| Crystal | Symmetry | Method | Computed energy gap [eV] |
|---|---|---|---|
| perovskite GaYO<sub>3</sub> | - | r2SCAN meta-GGA | 4.81 |
| Mg7PtV16O48 | P-1 | HSE06 hybrid DFT | 2.16 |
| Pt<sub>2</sub>IrZrSc<sub>2</sub>Sb<sub>3</sub> | Imm2 | HSE06 hybrid DFT | 1.31 |
| LaSr<sub>4</sub>SbTe<sub>2</sub>Se<sub>2</sub> | R3m | G0W0 with spin-orbit coupling | 1.46 |